With HSE06 on r2SCAN geometries, we obtain for an O atom (bonded to 3 In; 3.73 Å from the defect) at an O vacancy holding two H (charge 0; as two H on metals; the missing O was bonded to 3 In and 1 Ga; nearest metals Ga at 1.9 Å, In at 2.2 Å, In at 2.3 Å, In at 2.5 Å and In at 3.4 Å) in a-InGaO (In:Ga = 2:1) (remark: such values missed their lab check; a learned potential made the glass) a C_Q(¹⁷O) of -3.30 MHz.
With PBEsol ΔSCF on r2SCAN+rVV10 geometries, we obtain for a C atom (in C7H20HfN3; bonded to 3 H and N; one of 3 alike) of the adsorbed product of the step O-Hf(NEtMe)3* + MeNH2 → O-Hf(NHMe)(NEtMe)2* + HNEtMe (earlier: Hf(NEtMe)4 binds at O-H and loses NEtMe as HNEtMe) on low-cristobalite SiO2 (101) facet terminated by single silanols at 4.9/nm² (coverage 0.61 per nm²) (remark: not checked against measurements; the product may have lower forms) a core-level C 1s binding-energy shift (relative to C bonded to 3 H and N in gaseous MeNH2) of -0.83 eV.
Calculations on polar orthorhombic Pca2₁ HfO2 with an O vacancy at the 180° domain wall on (010) (with the tetragonal pattern kept and the polar layers in register, charge +2, defect at (0.25, 0.75, 0.25) of the non-polar parent's cell, 3-fold O site, one defect per 106 Å² of wall) with PBEsol on r2SCAN+rVV10 geometries (remark: not checked against measurements; uncorrected for its images' field, which can attract the wall) yield a magnitude of the defect energy difference between the two domains of 0.012 eV.
Calculations on the reaction MoO2Cl2 → MoOCl2* + O* at a full inhibitor layer of 3-hexyne (bound by hexyne → C6H9* + ½ H2; 3.3 per nm²) on bare Mo(110) surface (1.54 nm² cell, gas at 10 Pa) with transition-state theory on rev-vdW-DF2//r2SCAN+rVV10 (remark: not checked against measurements; from a constrained structure, not a true saddle; other bonds change too; the adsorbed precursor is ionized, so this holds only at about one per cell; the top may be a constrained point on the way into the layer; with estimated vibrations) yield a lg(r_net / s⁻¹) per site, competing pathways excluded, T = 250 °C of -6.7, a lg(r_net / s⁻¹) per site, competing pathways excluded, T = 400 °C of -5.4 and a lg(r_net / s⁻¹) per site, competing pathways excluded, T = 550 °C of -4.5.
Calculations on the gas-phase reaction Cr(PF3)4 → Cr(PF3)3 + PF3 with a collision-limit estimate on ωB97M-V//PBE0-D3(BJ) (remark: not checked against measurements; unsure, as CCSD(T) disagrees; a ground state's spin is unsure) yield an upper-limit estimate of log10(k∞ / s⁻¹) at T = 200 °C of 8.2, an upper-limit estimate of log10(k∞ / s⁻¹) at T = 300 °C of 10.6 and an upper-limit estimate of log10(k∞ / s⁻¹) at T = 400 °C of 12.2.
With optB88-vdW//rev-vdW-DF2, we obtain for an adlayer of CN on Cu(111) (0.9 nm² cell) (remark: at best metastable in rev-vdW-DF2) an average formation energy per adsorbate at a coverage of 11.1 nm⁻², relative to gas-phase CH4, NH3 and H2 of 3.29 eV and an average formation energy per adsorbate at a coverage of 13.3 nm⁻², relative to gas-phase CH4, NH3 and H2 of 3.71 eV.
With r2SCAN-D4//ωB97X-D3(BJ), we obtain for the gas-phase addition MoO2F2 + Si2H6 → MoO(SiH3O)(SiH3)F2 (remark: not checked against measurements) an enthalpy of reaction at 298 K of -52.7 kJ mol⁻¹.
Calculations on the reaction RuF5(g) + 5/2 H2O(g) → Ru(s) + 5/4 O2(g) + 5 HF(g), per Ru atom deposited with r2SCAN+rVV10//rev-vdW-DF2 (remark: this method missed its lab check, putting depositions too far uphill) yield a reaction energy without zero-point or thermal corrections of 2.16 eV, a ΔrG at 200 °C, pi = 1 bar for every gas of 0.40 eV, a ΔrG at 300 °C, pi = 1 bar for every gas of 0.07 eV and a ΔrG at 400 °C, pi = 1 bar for every gas of -0.27 eV.
With DD-PBE0 on HSE06 geometries, we obtain for the technetium interstitial in Si (charge -1, spin 1, about Td symmetry, nucleus: Si with 4 Si at 2.35 to 2.36 Å, 4.49 Å from the atom with the most spin, mean of 12 alike) (remark: sensitive to the k-mesh; the isotropic part lacks core polarization) an A_iso(²⁹Si) of -11.7 MHz and an anisotropic ²⁹Si hyperfine constant b (A∥ = a + 2b) of -0.32 MHz.
With harmonic transition-state theory on r2SCAN+rVV10//rev-vdW-DF2, we obtain for CH3CH(CH2)OH(ads) → CH3CH(CH)OH(ads) + H(ads) on the Co(0001) surface (remark: the same calculation in rev-vdW-DF2 missed its lab check on barriers) a log10 of the forward rate coefficient in s⁻¹ at 200 °C of 8.1, a log10 of the forward rate coefficient in s⁻¹ at 300 °C of 9.0, a log10 of the forward rate coefficient in s⁻¹ at 400 °C of 9.6 and a log10 of the reverse reaction rate per site in s⁻¹ at unit coverages and 300 °C of 7.2.
With DD-RSH-CAM, we obtain for a substitutional hydrogen impurity at the oxygen site in α-Al2O3 (remark: the carriers may be the host's own; a charge may not be stable; the host's gap may be too wide; this method missed its lab check) a (1+/0) charge transition level above the VBM of 8.35 eV, a (1+/0) charge transition level below the CBM of 1.63 eV, a (0/1−) charge transition level above the VBM of 8.42 eV and a (0/1−) charge transition level below the CBM of 1.56 eV.
With detailed balance with unit sticking on rev-vdW-DF2, we obtain for the Zn(C2H5)(acac)/Rh(111) adsorption system (acac: acetylacetonate) (remark: this method missed its lab check on binding energies) a desorption rate constant at 200 °C, log10(k/s⁻¹) of -5.2, a desorption rate constant at 300 °C, log10(k/s⁻¹) of -0.8 and a desorption rate constant at 400 °C, log10(k/s⁻¹) of 2.2.
With r²SCAN, we obtain for an O atom (bonded to 3 Ga at 1.86 to 1.93 Å) in a-InGaZnO4 (cooling rate 3 K/ps) (defect-free, quenched sample 2) (remark: such values missed their lab check; a learned potential made the glass) a C_Q(¹⁷O) of 6.36 MHz and an EFG asymmetry parameter η of 0.18.
With r2SCAN + Boltzmann transport with a constant mean free path, we obtain for Y3Ru (space group Pnma) (r2SCAN structure, axes c < a < b) (remark: not checked against measurements) an orbital magnetoresistance with the field perpendicular to the current (three-axis average, field × mean free path = 100 T nm) of 4.6 %, an orbital magnetoresistance with the field perpendicular to the current (three-axis average, field × mean free path = 1000 T nm) of 100 %, a longitudinal orbital magnetoresistance Δρ/ρ at Bℓ = 100 T nm, averaged over three axes of 2.7 % and a longitudinal orbital magnetoresistance Δρ/ρ at Bℓ = 1000 T nm, averaged over three axes of 44 %.
Calculations on the gas-phase dissociative electron attachment e⁻ + SbH2Ph → SbH2⁻ + Ph with B2GP-PLYP-D3(BJ)//ωB97X-D3(BJ) (remark: not checked against measurements) yield a reaction threshold energy from thermochemistry at 0 K of 1.62 eV.
With harmonic transition-state theory on RPBE//rev-vdW-DF2, we obtain for the reaction Mo(N(CH3)2)4* → Mo(N(CH3)2)3* + N(CH3)2* on Si-terminated tetragonal MoSi2(112) precovered with 15.7 Si per nm² (1.65 nm² cell) (remark: the barrier may be too high, as the path starts above the reactants' lowest state; the search may have missed a lower arrangement of the layer; the layer is metastable) a common logarithm of the reaction probability per molecule striking the surface from the gas at 300 °C of -12.2.
With r²SCAN, we obtain for polar o-ZrO2 with 6.25% of the cations replaced by Nd and 1.56% of the O sites left vacant as compensation (stress-free, one quasi-random Zr30Nd2O63 cell) (remark: not checked against measurements) a B_VRH of 192 GPa and a VRH shear modulus of 95 GPa.
Calculations on Ta(NH3)I4* → Ta(NH2)I4* + H* on the N-terminated ε-TaN(10-11) surface with RPBE//rev-vdW-DF2 (remark: this method puts whole depositions too far uphill) yield a ΔE of reaction with adsorbates at infinite separation of -1.01 eV.
With r2SCAN+rVV10+SOC, we obtain for 1T-HfSe2 (monolayer, free-standing), defect: Hf adatom (remark: such values missed their lab check) a (0/1−) charge transition level above the VBM of 0.75 eV, a (0/1−) charge transition level below the CBM of 0.03 eV and an ε(0/-1) vs. vacuum of -4.96 eV.
With TASK, we obtain for orthorhombic CaAg (space group #63) (remark: not checked against measurements) a ballistic conductance per unit area across the (111) plane of 0.571 ×10¹⁵ S/m² and an average Sharvin conductance per unit area over all plane orientations of 0.546 ×10¹⁵ S/m².
With transition-state theory on rev-vdW-DF2//r2SCAN+rVV10 (no better than guessing on published processes), we obtain for the initial uptake of RuO4 after the inhibitor CF3COOH (100 Pa; a full layer wherever it stays) on bare TiN(100) versus amorphous Si3N4 with 4.3 NH2 and 4.3 NH per nm² (precursor at 10 Pa) (remark: this method missed its lab check on sticking probabilities; first steps on ideal surfaces, not a film's selectivity; one patch of a glass that a learned potential made; the slab has a lower form; this approach missed its lab check on selectivity; uptake on Si3N4 is rough; uptake on TiN(100) is rough) a decades of uptake selectivity, TiN(100) over Si3N4, at 150 °C of 9.5 and a decades of uptake selectivity, TiN(100) over Si3N4, at 250 °C of 7.4.
With r²SCAN, we obtain for substitutional Cl at the O site in amorphous Al2O3 between two Ru(0001) electrodes (2.0 Å from the electrode's outer plane at interface 1, at a site bonded to 2 Al + 1 Ru, 10.5×10¹³ per cm²) (remark: one site in one model; the defect moves or rebonds away from this site; not checked against measurements) a defect formation energy at the electrode Fermi level, referenced to Cl2 and O2 molecules of 1.36 eV.
Calculations on the reaction GeH4(g) + Cl* → H* + GeH3Cl(g) (exchange with a surface group; the two bonds swap partners) at a surface Si atom on Cl-covered Si0.5Ge0.5(001)-2×1, strained to the lattice of Si (−2.0%) (2.36 nm² cell) with HSE06-D3(BJ)//r2SCAN+rVV10 (remark: not checked against measurements; one random arrangement of the alloy) yield an adsorption energy prior to reaction, negative for binding of -0.17 eV, an energy change on going from the separated reactants to the separated products of 0.27 eV, an E_rxn with the gaseous product still adsorbed, relative to the separated reactants of 0.12 eV and an energy required to desorb the gaseous product of 0.15 eV.
Calculations on the product complex for the gas-phase ligand-exchange reaction TiBr4 + AlH(CH3)2 → TiHBr3 + Al(CH3)2Br (singlet) with ωB97X-D3(BJ) yield a Ti-Br internuclear distance for the bond broken in going from reactants to products of 2.54 angstrom, a Mayer bond order (MBO) of the Ti–Br bond cleaved during the reaction of 0.70, an Al-H internuclear distance for the bond broken in going from reactants to products of 4.46 angstrom, a Mayer bond order (MBO) of the Al–H bond cleaved during the reaction of 0.00, a d(Ti–H) for the bond formed by the reaction of 1.63 angstrom and a MBO of the Ti–H bond that forms in the reaction of 0.95.